Crystal; Case; Method; Remark; Result
gas-phase proton-transfer reaction Rh(OH)₂F₄ + H₂O → Rh(OH)₃F₃ + HF; -; ωB97M-V//ωB97X-D3(BJ); this method missed its lab check on activation energies; enthalpy of activation at 298 K relative to the separated reactants on the quartet path 38.5 kJ mol⁻¹
the gas-phase abstraction Zn(CH3)2 + NH2 → Zn(CH2)(CH3) + NH3; -; r2SCAN-D4//ωB97X-D3(BJ); the same calculation in ωB97M-V missed its lab check on activation energies; activation enthalpy at 298 K relative to the separated reactants on the doublet surface 9.7 kJ mol⁻¹
gas-phase proton-transfer reaction SiH(CH₃)(NH₂)₂ + NH₃ → SiH(NH₂)₃ + CH₄; -; r2SCAN-D4//ωB97X-D3(BJ); the same calculation in ωB97M-V missed its lab check on activation energies; activation enthalpy ΔH‡ at 298 K for the singlet pathway from isolated reactants 149.2 kJ mol⁻¹
gas-phase proton-transfer reaction Ga(CH₃O)₂(CH₃) + CH₃OH → Ga(CH₃O)₃ + CH₄; -; r2SCAN-D4//ωB97X-D3(BJ); the same calculation in ωB97M-V missed its lab check on activation energies; activation enthalpy ΔH‡ at 298 K for the singlet pathway from isolated reactants 47.1 kJ mol⁻¹
gas-phase reaction MoO2Br2 + Si(OH)3(Si(OH)3) → MoO2(Si(OH)3)Br + SiBr(OH)3; "second reactant: a molecular model of an oxygen vacancy, which is an Si-Si bond; surface modeled: silica"; ωB97M-V//ωB97X-D3(BJ) (ωB97X-V for some structures); "not checked against measurements; another of the model's groups binds in the highest saddle, which may lie too low; a far lower saddle may exist"; activation enthalpy ΔH‡ at 298 K for the singlet pathway from isolated reactants 78.8 kJ mol⁻¹
gas-phase proton-transfer reaction GeH₄ + HBr → GeH₃Br + H₂; -; PBE0-D3(BJ)//ωB97X-D3(BJ); the same calculation in ωB97M-V missed its lab check on activation energies; activation enthalpy ΔH‡ at 298 K for the singlet pathway from isolated reactants 144.7 kJ mol⁻¹
the gas-phase oxygen transfer IrCl(CO)2 + N2O → IrOCl(CO)2 + N2; -; PW6B95-D3(BJ)//ωB97X-D3(BJ); "the same calculation in ωB97M-V missed its lab check on activation energies; part of the path wasn't followed, so the barrier may be higher; strong spin-orbit coupling is left out; a far lower saddle may exist"; activation enthalpy ΔH‡ at 298 K for the singlet pathway from isolated reactants 97.1 kJ mol⁻¹
the gas-phase protolysis Al(CH3)2Cl + (CH3)3CNH2 → Al((CH3)3CNH)(CH3)Cl + CH4; -; PW6B95-D3(BJ)//ωB97X-D3(BJ); the same calculation in ωB97M-V missed its lab check on activation energies; activation enthalpy ΔH‡ at 298 K for the singlet pathway from isolated reactants 10.4 kJ mol⁻¹
gas-phase reaction of PtCl₂(CO) with H₂S giving the oxidative-addition product PtH(SH)Cl₂(CO); -; CCSD(T)//ωB97X-D3(BJ); "the same calculation in ωB97M-V missed its lab check on activation energies; the saddle lies below the product; its basis overbinds saddles with such heavy atoms, so the barrier is probably too low"; activation enthalpy ΔH‡ at 298 K for the singlet pathway from isolated reactants -30.2 kJ mol⁻¹
the gas-phase ligand exchange SiCl3CH2CH3 + Zn(C2H5)2 → SiCl2(CH2CH3)2 + Zn(C2H5)Cl; -; PBE0-D3(BJ)//ωB97X-D3(BJ); not checked against measurements; activation enthalpy ΔH‡ at 298 K for the singlet pathway from isolated reactants 84.3 kJ mol⁻¹
gas-phase abstraction Ru(cymene)(chd) + OH → Ru(cyclo[CH2CHCHCHCHCH])(cymene) + H2O; chd: 1,3-cyclohexadiene, cymene: p-cymene; PBE0-D3(BJ)//ωB97X-D3(BJ); the same calculation in ωB97M-V missed its lab check on activation energies; activation enthalpy at 298 K relative to the separated reactants on the doublet surface -19.1 kJ mol⁻¹